Relaxed structures from a DFT study of Zn on Ga's site at the perfect screw dislocation in GaAs (F-43m)

They can include metastable forms and reference structures, such as a clean host or a free molecule. Learned potentials proposed many of the starting structures, and made any amorphous part.

The defect in the dipole's cell (As288Ga287Zn, charge -1), relaxed in r2SCAN:
576
Lattice="21.2493 -19.6576 2.0034 20.655 19.6576 -2.0062 0 0 16.0337" pbc="T T T"
Ga 30.106 10.233 -0.974
As 27.774 9.47 -0.761
Ga 13.841 6.89 -0.674
As 13.844 9.343 -0.743
As 25.469 6.177 -0.564
Ga 16.158 10.179 -0.594
Ga 23.127 10.26 -0.568
As 16.154 12.634 -0.558
Ga 25.43 13.56 -0.594
As 18.514 6.123 -0.502
Ga 20.826 6.962 -0.486
As 20.813 9.419 -0.528
As 23.115 12.718 -0.507
Ga 18.462 13.476 -0.472
Ga 18.544 3.67 -0.358
As 18.438 15.93 -0.325
Ga 20.737 16.784 -0.296
Ga 40.725 0.401 0.025
As 20.661 19.234 -0.032
Ga 5.788 0.486 0.112
As 25.709 -3.648 0.39
Ga 14.121 -2.954 0.381
Ga 30.061 0.555 0.419
As 5.687 2.926 0.384
Ga 35.964 3.603 0.43
Ga 28.024 -2.782 0.479
As 33.662 2.733 0.607
Ga 8.002 3.7 0.62
As 11.852 -3.881 0.692
As 8.009 6.165 0.734
As 30.403 -6.938 0.842
Ga 11.81 -6.297 0.772
Ga 31.285 6.953 0.905
As 10.335 9.404 0.985
As 31.29 9.414 0.981
As 9.459 -6.968 1.118
Ga 10.329 6.944 1.064
Ga 32.709 -6.131 1.205
As 28.937 6.26 1.206
Ga 12.667 10.177 1.212
As 32.688 -3.65 1.304
As 12.727 2.786 1.331
Ga 28.959 3.836 1.277
Ga 26.617 10.281 1.29
As 15.019 6.09 1.377
Ga 24.308 6.995 1.448
As 17.327 9.377 1.428
As 24.298 9.453 1.42
As 26.615 12.743 1.362
Ga 14.98 13.452 1.431
Ga 7.04 -2.765 1.527
Ga 15.033 3.633 1.522
As 21.994 6.154 1.526
Ga 17.335 6.922 1.478
Ga 19.64 10.216 1.477
As 19.626 12.672 1.527
Ga 21.935 13.515 1.522
As 4.739 -3.638 1.584
Ga 35.022 -2.92 1.586
As 26.669 2.899 1.581
As 10.711 -0.566 1.659
As 19.713 2.85 1.683
Ga 22.019 3.696 1.668
As 21.899 15.968 1.68
As 34.879 -0.478 1.905
Ga 12.945 0.37 1.918
Ga 26.627 0.422 1.927
As 17.502 -0.453 2.024
As 24.345 -0.395 1.986
Ga 2.281 0.441 2.003
Ga 19.797 0.402 1.971
Ga 37.202 0.372 2.005
As 6.957 -0.33 2.095
As 20.003 -16.806 2.292
Ga 22.305 -15.952 2.307
As 22.195 -3.692 2.287
Ga 17.57 -2.904 2.275
Ga 24.498 -2.835 2.326
As 22.281 -13.498 2.444
As 19.92 -6.988 2.442
Ga 22.23 -6.143 2.445
As 15.268 -3.751 2.403
As 37.161 2.814 2.385
Ga 4.531 3.734 2.406
Ga 17.619 -12.746 2.491
Ga 24.593 -12.658 2.517
As 17.616 -10.286 2.542
As 24.592 -10.201 2.547
Ga 19.929 -9.445 2.492
Ga 15.278 -6.205 2.539
As 15.305 -13.586 2.59
As 26.912 -6.9 2.607
As 29.272 -3.612 2.62
Ga 10.611 -2.912 2.612
Ga 26.906 -9.353 2.68
As 9.175 3.015 2.722
Ga 32.451 3.634 2.745
Ga 12.964 -9.476 2.759
As 12.968 -7.025 2.773
Ga 29.242 -6.077 2.787
As 32.479 6.104 2.835
Zn 30.006 0.612 2.995
Ga 30.111 10.248 3.038
Ga 9.075 0.611 3.067
As 11.523 6.11 3.137
As 33.919 -7.031 3.201
Ga 8.288 -6.099 3.187
As 30.122 2.999 3.213
Ga 11.524 3.643 3.23
Ga 13.843 6.917 3.338
Ga 27.785 7.009 3.27
As 13.833 9.377 3.269
As 27.782 9.467 3.267
As 8.314 -3.627 3.361
Ga 31.573 -2.875 3.381
As 25.47 6.185 3.446
Ga 16.154 10.19 3.414
Ga 23.124 10.252 3.44
As 16.145 12.645 3.449
Ga 25.426 13.55 3.407
As 18.506 6.111 3.506
Ga 20.82 6.955 3.52
As 20.81 9.412 3.479
As 23.114 12.709 3.499
Ga 18.456 13.484 3.538
As 36.219 -3.753 3.569
Ga 3.543 -2.832 3.647
As 16.219 2.81 3.587
Ga 25.498 3.727 3.565
Ga 38.518 -2.905 3.696
As 23.188 2.887 3.691
Ga 18.532 3.655 3.652
As 18.427 15.939 3.686
Ga 20.726 16.791 3.717
As 38.454 -0.453 3.944
As 27.91 -0.343 3.912
As 3.386 -0.392 3.99
As 20.958 -0.423 3.999
Ga 16.264 0.371 3.968
Ga 23.238 0.436 3.969
Ga 40.744 0.402 3.999
As 20.637 19.241 3.992
As 13.935 -0.482 4.069
Ga 33.878 0.343 4.067
Ga 5.653 0.442 4.075
As 23.478 -16.769 4.287
Ga 18.816 -16.002 4.328
As 18.736 -3.726 4.293
Ga 21.037 -2.872 4.263
As 31.647 -0.553 4.347
Ga 18.76 -6.18 4.44
As 25.681 -3.651 4.393
Ga 14.077 -2.926 4.389
Ga 27.972 -2.756 4.444
As 5.708 2.91 4.394
As 18.796 -13.544 4.474
As 25.76 -13.471 4.528
Ga 21.107 -12.699 4.457
As 21.1 -10.243 4.498
Ga 23.414 -9.401 4.534
As 16.451 -7.02 4.528
As 23.405 -6.946 4.475
Ga 35.97 3.626 4.455
Ga 14.141 -12.761 4.64
Ga 16.455 -9.475 4.564
Ga 25.719 -6.102 4.565
As 33.672 2.773 4.636
Ga 28.074 -12.65 4.699
As 14.145 -10.308 4.712
As 28.075 -10.199 4.706
As 11.743 -3.661 4.679
Ga 7.996 3.836 4.68
Ga 11.757 -6.146 4.773
As 7.987 6.257 4.757
Ga 30.402 -9.417 4.937
As 30.412 -6.965 4.853
Ga 31.28 6.935 4.901
As 10.339 9.413 4.995
As 31.286 9.399 4.984
As 9.45 -6.944 5.136
Ga 10.334 6.957 5.071
Ga 32.766 -6.3 5.204
As 28.959 6.162 5.233
As 32.809 -3.891 5.283
Ga 28.973 3.689 5.305
Ga 12.668 10.179 5.256
Ga 26.605 10.29 5.296
As 12.721 2.736 5.37
As 15.014 6.073 5.381
As 17.325 9.374 5.431
As 24.293 9.448 5.43
As 26.599 12.743 5.374
Ga 7.06 -2.808 5.501
Ga 15.03 3.608 5.539
As 21.989 6.155 5.534
Ga 17.331 6.915 5.486
Ga 24.302 6.99 5.457
Ga 19.64 10.215 5.483
As 19.631 12.673 5.53
Ga 14.983 13.443 5.455
Ga 21.942 13.519 5.527
As 4.746 -3.653 5.583
Ga 35.073 -2.958 5.595
As 26.651 2.915 5.583
Ga 9.04 0.557 5.673
As 19.712 2.85 5.689
Ga 22.018 3.7 5.671
As 21.912 15.975 5.68
As 35.148 -0.509 5.936
Ga 19.78 0.4 5.949
Ga 26.725 0.465 5.853
As 17.497 -0.461 5.972
As 6.831 -0.387 6.025
As 24.42 -0.382 5.997
Ga 2.276 0.441 6.048
Ga 37.383 0.375 6.019
Ga 12.85 0.33 6.133
As 20.004 -16.808 6.294
Ga 22.305 -15.959 6.309
As 22.205 -3.684 6.305
Ga 17.56 -2.909 6.269
Ga 24.509 -2.824 6.341
As 15.26 -3.76 6.384
As 37.192 2.81 6.386
Ga 4.528 3.732 6.388
As 22.284 -13.504 6.45
Ga 17.623 -12.737 6.503
Ga 24.594 -12.661 6.526
Ga 19.932 -9.439 6.504
As 19.924 -6.983 6.456
Ga 15.274 -6.215 6.534
Ga 22.236 -6.138 6.457
As 15.312 -13.571 6.61
As 17.62 -10.279 6.556
As 24.587 -10.208 6.554
As 26.899 -6.929 6.608
As 29.223 -3.655 6.586
Ga 12.957 -9.483 6.732
Ga 26.906 -9.383 6.682
As 12.957 -7.027 6.72
As 9.17 2.871 6.654
Ga 29.221 -6.106 6.783
Ga 10.608 -3.014 6.826
Ga 32.43 3.628 6.772
As 32.456 6.098 6.846
As 31.665 -0.611 6.913
Ga 30.105 10.232 7.043
As 10.695 -0.588 7.083
As 11.508 6.103 7.141
Ga 8.267 -6.106 7.208
Ga 31.566 -3.03 7.169
Ga 11.48 3.641 7.206
Ga 27.775 7.018 7.243
As 33.918 -7.031 7.272
As 30.118 2.862 7.31
Ga 13.841 6.887 7.344
As 13.845 9.34 7.276
As 27.775 9.467 7.26
As 8.27 -3.649 7.402
Ga 16.158 10.176 7.424
Ga 23.126 10.26 7.449
Ga 25.429 13.56 7.423
As 18.513 6.123 7.515
As 25.468 6.179 7.452
Ga 20.825 6.963 7.531
As 20.812 9.419 7.489
As 16.156 12.631 7.46
As 23.115 12.718 7.51
Ga 18.464 13.475 7.546
As 36.22 -3.763 7.607
Ga 3.56 -2.824 7.649
As 16.243 2.816 7.603
Ga 25.493 3.72 7.593
Ga 38.516 -2.909 7.721
As 23.181 2.887 7.696
Ga 18.543 3.67 7.659
As 18.441 15.928 7.693
Ga 20.739 16.784 7.722
Ga 33.808 0.314 7.86
As 38.458 -0.462 8.018
As 3.485 -0.379 8.003
As 20.927 -0.42 7.997
As 27.78 -0.393 7.961
Ga 16.428 0.38 7.973
Ga 23.223 0.435 7.95
Ga 40.734 0.402 8.041
As 20.664 19.234 7.987
As 14.186 -0.504 8.058
Ga 5.788 0.486 8.129
As 23.472 -16.766 8.299
Ga 18.832 -15.99 8.336
As 18.72 -3.721 8.3
Ga 21.022 -2.869 8.269
Ga 29.996 0.546 8.301
Ga 18.749 -6.177 8.448
As 25.699 -3.656 8.403
Ga 14.121 -2.954 8.399
As 5.687 2.925 8.401
Ga 35.973 3.601 8.446
As 18.806 -13.538 8.481
As 25.762 -13.47 8.539
Ga 21.114 -12.696 8.463
As 21.106 -10.241 8.506
Ga 23.418 -9.4 8.544
As 16.437 -7.016 8.538
As 23.409 -6.947 8.485
Ga 28.017 -2.809 8.487
Ga 16.442 -9.474 8.574
Ga 25.725 -6.108 8.572
As 33.669 2.726 8.615
Ga 8.003 3.699 8.637
Ga 14.124 -12.753 8.652
Ga 28.07 -12.629 8.744
As 14.121 -10.287 8.72
As 28.076 -10.181 8.732
As 11.852 -3.881 8.71
Ga 11.809 -6.297 8.789
As 8.009 6.165 8.751
Ga 30.41 -9.409 8.95
As 30.405 -6.948 8.857
Ga 31.286 6.948 8.917
As 10.336 9.402 9.004
As 31.289 9.409 8.997
As 9.458 -6.969 9.136
Ga 10.33 6.943 9.082
Ga 32.717 -6.157 9.22
As 28.941 6.248 9.226
Ga 12.668 10.174 9.232
As 32.706 -3.681 9.308
As 12.727 2.785 9.349
Ga 28.959 3.821 9.293
Ga 26.616 10.281 9.306
As 15.019 6.09 9.395
As 17.326 9.377 9.446
As 24.297 9.453 9.437
As 26.615 12.744 9.379
Ga 14.982 13.449 9.45
Ga 7.04 -2.765 9.544
Ga 15.032 3.633 9.54
As 21.993 6.154 9.543
Ga 17.335 6.921 9.496
Ga 24.307 6.995 9.464
Ga 19.639 10.216 9.494
As 19.626 12.671 9.545
Ga 21.935 13.515 9.54
As 4.739 -3.637 9.601
Ga 35.034 -2.93 9.601
As 26.667 2.903 9.592
As 10.711 -0.566 9.676
As 19.714 2.85 9.701
Ga 22.019 3.697 9.685
As 21.899 15.968 9.698
As 34.903 -0.486 9.92
Ga 12.945 0.37 9.935
Ga 26.618 0.432 9.921
As 17.501 -0.453 10.044
As 24.344 -0.396 10.004
Ga 2.283 0.441 10.021
Ga 19.795 0.403 9.992
Ga 37.221 0.371 10.02
As 6.957 -0.33 10.112
As 20.006 -16.806 10.308
Ga 22.307 -15.951 10.324
As 22.197 -3.691 10.305
Ga 17.569 -2.904 10.293
Ga 24.501 -2.835 10.343
As 15.268 -3.752 10.421
As 37.167 2.812 10.402
Ga 4.532 3.735 10.424
As 22.282 -13.497 10.461
Ga 17.619 -12.746 10.508
Ga 24.593 -12.658 10.534
Ga 19.929 -9.444 10.509
As 19.92 -6.988 10.459
Ga 22.231 -6.143 10.463
As 15.305 -13.588 10.606
As 17.616 -10.287 10.559
As 24.592 -10.201 10.564
As 26.911 -6.902 10.623
Ga 15.277 -6.206 10.556
As 29.269 -3.626 10.627
Ga 10.61 -2.912 10.629
Ga 26.906 -9.356 10.697
As 9.175 3.016 10.739
Ga 12.963 -9.479 10.775
As 12.967 -7.028 10.79
Ga 29.243 -6.091 10.802
Ga 32.475 3.629 10.755
Ga 30.043 0.597 10.892
As 32.474 6.098 10.85
Ga 9.075 0.611 11.084
Ga 30.111 10.247 11.053
As 33.921 -7.035 11.223
Ga 8.288 -6.099 11.204
Ga 11.525 3.643 11.248
As 11.523 6.11 11.155
As 30.129 3.003 11.256
Ga 27.784 7.008 11.286
As 13.833 9.379 11.289
As 27.782 9.466 11.282
As 8.313 -3.627 11.378
Ga 31.574 -2.911 11.36
Ga 13.843 6.919 11.356
Ga 16.154 10.19 11.432
Ga 25.426 13.552 11.423
As 18.506 6.112 11.523
As 25.469 6.184 11.462
Ga 20.82 6.955 11.537
As 20.81 9.412 11.496
Ga 23.124 10.252 11.457
As 16.145 12.645 11.469
As 23.114 12.708 11.516
As 36.221 -3.756 11.589
As 16.219 2.81 11.604
Ga 25.497 3.727 11.584
Ga 18.455 13.484 11.556
Ga 38.52 -2.906 11.714
Ga 3.543 -2.831 11.665
As 23.19 2.887 11.707
Ga 18.532 3.656 11.669
As 18.425 15.939 11.706
Ga 20.725 16.792 11.735
As 27.923 -0.326 11.904
As 38.455 -0.455 11.966
As 3.386 -0.392 12.008
As 20.963 -0.423 12.018
Ga 16.263 0.371 11.986
Ga 23.245 0.437 11.992
Ga 40.745 0.402 12.018
As 20.635 19.241 12.012
As 13.934 -0.482 12.087
Ga 5.653 0.443 12.093
Ga 33.896 0.361 12.064
As 23.48 -16.768 12.304
Ga 18.821 -16 12.344
As 18.738 -3.726 12.311
Ga 21.039 -2.872 12.282
As 31.671 -0.583 12.291
As 25.697 -3.634 12.41
Ga 14.076 -2.927 12.406
As 5.709 2.911 12.411
As 18.798 -13.543 12.49
As 25.761 -13.47 12.545
Ga 21.109 -12.696 12.474
As 21.103 -10.239 12.515
As 16.451 -7.022 12.545
As 23.412 -6.939 12.492
Ga 18.76 -6.18 12.458
Ga 28.004 -2.76 12.468
Ga 35.975 3.627 12.472
Ga 16.454 -9.477 12.581
Ga 23.418 -9.396 12.551
Ga 25.728 -6.091 12.582
Ga 14.141 -12.767 12.658
Ga 28.074 -12.649 12.717
As 14.143 -10.312 12.728
As 28.076 -10.197 12.724
As 11.743 -3.662 12.695
As 33.675 2.779 12.659
Ga 7.997 3.837 12.697
Ga 11.757 -6.147 12.79
As 7.987 6.259 12.775
As 30.411 -6.962 12.872
Ga 31.281 6.936 12.922
Ga 30.402 -9.415 12.955
As 10.339 9.417 13.013
As 31.286 9.4 12.999
Ga 10.334 6.96 13.088
As 9.449 -6.945 13.152
Ga 32.763 -6.288 13.221
As 28.96 6.162 13.247
As 32.8 -3.875 13.298
Ga 12.665 10.189 13.274
Ga 26.604 10.291 13.31
As 12.721 2.736 13.387
Ga 28.968 3.692 13.365
As 15.014 6.073 13.398
As 17.325 9.374 13.449
As 24.293 9.447 13.446
As 26.599 12.743 13.389
Ga 7.06 -2.808 13.518
Ga 17.331 6.915 13.503
Ga 24.302 6.988 13.476
Ga 19.64 10.216 13.5
As 19.631 12.673 13.548
Ga 14.979 13.45 13.472
Ga 21.942 13.519 13.544
As 4.745 -3.652 13.6
Ga 35.068 -2.952 13.608
As 26.648 2.92 13.606
Ga 15.03 3.609 13.556
As 21.989 6.155 13.55
Ga 9.04 0.558 13.69
As 19.712 2.85 13.705
Ga 22.019 3.7 13.689
As 21.911 15.975 13.698
Ga 26.765 0.478 13.904
As 17.498 -0.461 13.989
As 35.127 -0.505 13.955
As 6.832 -0.387 14.042
As 24.448 -0.376 14.009
Ga 19.782 0.4 13.966
Ga 37.368 0.372 14.035
Ga 12.85 0.33 14.15
Ga 2.274 0.441 14.067
As 20.005 -16.808 14.312
Ga 22.306 -15.958 14.327
As 22.213 -3.679 14.321
Ga 17.56 -2.909 14.286
As 15.26 -3.76 14.401
Ga 24.52 -2.818 14.363
As 37.19 2.809 14.405
Ga 4.528 3.733 14.405
As 22.285 -13.503 14.467
Ga 17.625 -12.736 14.52
Ga 24.595 -12.659 14.543
Ga 19.934 -9.436 14.52
As 19.928 -6.98 14.472
Ga 22.24 -6.134 14.475
As 15.313 -13.57 14.628
As 17.621 -10.277 14.573
As 24.589 -10.205 14.571
As 26.902 -6.922 14.626
Ga 15.275 -6.214 14.55
As 29.228 -3.64 14.611
Ga 12.958 -9.483 14.749
Ga 26.907 -9.378 14.699
As 12.957 -7.027 14.736
As 9.17 2.872 14.671
Ga 29.222 -6.095 14.801
Ga 10.608 -3.013 14.842
Ga 32.415 3.639 14.807
As 31.615 -0.558 14.912
As 32.459 6.106 14.867
As 10.695 -0.588 15.1
Ga 8.267 -6.106 15.225
Ga 31.569 -2.979 15.183
Ga 11.48 3.642 15.223
As 11.508 6.104 15.157
As 33.911 -7.017 15.292
As 30.119 2.853 15.338
Ga 27.774 7.023 15.259
As 8.271 -3.649 15.418
As 36.21 -3.757 15.625
As 16.243 2.816 15.62
Ga 25.492 3.718 15.623
Ga 38.508 -2.907 15.738
Ga 3.559 -2.823 15.666
As 23.18 2.886 15.713
Ga 33.765 0.321 15.877
As 38.445 -0.46 16.036
As 3.485 -0.379 16.02
As 20.934 -0.419 16.009
As 27.823 -0.361 16.005
Ga 16.428 0.38 15.988
Ga 23.235 0.434 15.964
As 14.186 -0.503 16.074
As 23.472 -16.766 16.316
As 18.722 -3.72 16.315
Ga 21.025 -2.868 16.284
Ga 18.83 -15.991 16.354
As 18.806 -13.538 16.498
Ga 21.114 -12.695 16.48
As 21.107 -10.24 16.523
As 23.413 -6.944 16.502
Ga 18.75 -6.175 16.464
As 25.763 -13.469 16.556
Ga 16.444 -9.472 16.591
Ga 23.42 -9.398 16.561
As 16.438 -7.014 16.555
Ga 25.728 -6.1 16.591
Ga 14.126 -12.749 16.671
As 14.123 -10.283 16.737
As 28.076 -10.177 16.749
Ga 28.07 -12.626 16.76
Ga 30.409 -9.401 16.966
